Calculated properties

- CaRh6As4 (calcium rhodium arsenide) [P-6m2]: anisotropic Eliashberg theory in PBEsol superconducting temperature by anisotropic Eliashberg theory 0.7 K
- C15 CaNi2: anisotropic Eliashberg theory in PBEsol superconducting temperature by anisotropic Eliashberg theory 0.0 K
- intermetallic LiScMgPt [F-43m]: anisotropic Eliashberg theory in PBEsol superconducting temperature by anisotropic Eliashberg theory 0.6 K
- KZn2Sb2 (potassium zinc antimonide) [I4/mmm]: anisotropic Eliashberg theory in PBEsol superconducting temperature by anisotropic Eliashberg theory 0.2 K